Calculated properties

formula, symmetry, theory, volume [Å3/atom]
H4PbNCl3, "R3, #146", DFT-LDA, 18.0